DFT results

DFT-HSE06 predicts that Mg2PbSnSe4 (space group Pmm2) has a mean atomic volume of 25 Å3/atom. HISS gives hexagonal LaNi3Cu2 (space group P6/mmm) ((0001)-plane biaxial strain: -1.2%) a mean density of states in a window of roughly ±0.2 eV centred on EF of 0.277 states/eV per atom, an E_strained − E_unstrained of 3.331 meV per atom and an average in-plane stress (σxx + σyy)/2 (tensile > 0) of -3.223 GPa. When MgSe (phase not stated) is measured, the refractive index is 2.42 (at 589 nm). When MgSe (rock-salt, Fm-3m) is measured, the electronic permittivity is 5.95. DFT-PBEsol gives rhombohedral MgSe (space group R3m) a lowest optical phonon frequency at Γ (imaginary shown as negative) of 40.70 cm-1, an average electronic part of the relative permittivity of 4.758, an orientationally averaged refractive index in the long-wavelength limit of 2.181 and an extraordinary minus ordinary refractive index of 0.014. rVV10 gives rhombohedral HfTiNbSe6 (space group R3) a bulk modulus B of 39 GPa. MACE-MPA-0 (machine-learned potential) predicts that tetragonal Mg4Sb2O (space group I4/mmm) (in the Mg4Bi2O lattice) has a lowest optical phonon frequency at Γ (imaginary shown as negative) of 74.23 cm-1. PET-OMAD-S (machine-learned potential) predicts that tetragonal CaAl2Te4 (space group I422) (remark: without LO-TO splitting) has a highest optical phonon frequency at Γ of 337 cm-1. DFT (LDA) predicts that triclinic ordered Zn0.5Cd0.5AlI4 (space group P1) has a mean atomic volume of 33 Å3/atom. DFT-r2SCAN gives TiAu4Al3 (space group P4/mmm) an E_f of -0.4 eV/atom. DFT-PBEsol predicts that In2AlP2As (space group I-4m2) has an E_f of -0.3 eV/atom. PET-OMat-S (machine-learned potential) predicts that tetragonal AgY4Ga3 (space group P4/mmm) has a mean atomic volume of 23 Å3/atom. PBEsol+D3(BJ) predicts that monoclinic ordered Mg0.5Zn0.5S0.25Te0.5Se0.25 (space group Pm) has a hole effective mass (harmonic mean over directions) of 0.488 m_e and a mixing enthalpy with respect to Pmm2 Mg2Zn2STe3 and Pmm2 Mg2Zn2SSe3 of 3.244 meV per atom. DFT-r2SCAN predicts that rhombohedral B4PAsSb2 (space group R3m) (+1% strain along [11-20], no Poisson relaxation) has a lowest optical phonon frequency at Γ (imaginary shown as negative) of 82.41 cm-1.